Formula; Space group; Case; Method; Remark; Result
Cs₂CeI₅Br; Cm; -; HSE06; -; E_form -1.68 eV/atom
Sb4Se3Te3; Immm; -; r²SCAN; -; E_form 0.02 eV/atom
Pt3Pd2; -; (110) film, about 8 Å thick ({100} on the underlying cubic axes), with Cu for the outermost Pd; r²SCAN; -; workfunction 5.30 eV
ZrTaC₂(100) surface; P4/nmm; 8.0 Å slab; r2SCAN+SOC; -; density of states within about 0.2 eV of the Fermi energy 0.286 states/eV per atom
VZrCN; R-3m; (11-20) surface, 4.6 Å film; r²SCAN; -; density of states within about 0.2 eV of the Fermi energy 0.408 states/eV per atom
Nb₂WCrC₂(110) surface; P4mm; 11.1 Å slab; GGA-PBEsol; -; workfunction 4.55 eV
CaMg₅Se₆; C2/m; -; LDA; -; average electron effective mass 0.34 m_0
Ta₃Mo; -; thin (100)-oriented layer, around 9 Å thick, {110} surface in the parent cubic setting; HISS; -; density of states within about 0.2 eV of the Fermi energy 0.691 states/eV per atom
Ba₃CaZn₂N₂Sb₂; Pm; -; MACE-MPA-0 (machine-learned potential); -; "G_Hill 14.85 GPa; E_VRH 39.46 GPa; maximum phonon frequency at Γ (simulation cell) 531.1 1/cm; ΔE_mix vs. P21/m Ca₂ZnNSb and P21/m Ba₂ZnNSb 19.04 meV per atom; Hill-averaged Poisson ratio 0.329; vL (polycrystal) 3.347 km s⁻¹"
PbSnSSe(112̄0) surface; R3m; 6.3 Å slab; MS1; doubtful: the cells may differ in a second way, such as a distortion that only some of them made, so their differences needn't come from the stated change; VBM depth below vacuum 4.46 eV
Ti₄Nb₃; P2₁/m; neutral titanium antisite on the niobium site (site 1 of 3), calculated in a cell of 28 atoms; HSE06; -; density of states within about 0.4 eV of the Fermi energy 1.056 states/eV per atom
Sr3YZn4; P4/mmm; (110) surface, 5.3 Å film; HISS; -; workfunction 2.80 eV
Hf₆VBi₂; P31m; substitutional tin on the bismuth site, 1 out of 6; MACE-MPA-0 (machine-learned potential); -; substitutional energy -0.46 eV
Co₃Pd; P6₃/mmc; -; GGA-PBEsol; -; E_form 0.03 eV/atom
MgCu₂SiSSe₃; Cm; substitutional chlorine on the sulfur site, 1 out of 4; r²SCAN; -; "cell length a 7.986 Å; lattice parameter b 7.890 Å; lattice constant c 6.802 Å; average distance from the dopant site to its 4 nearest neighbors 2.569 Å; per-atom volume change ΔV/V0 1.949 %"
dititanium nitride; P3̄m1; neutral native titanium interstitial, calculated in a cell of 27 atoms; r2SCAN-L; -; density of states within about 0.4 eV of the Fermi energy 0.752 states/eV per atom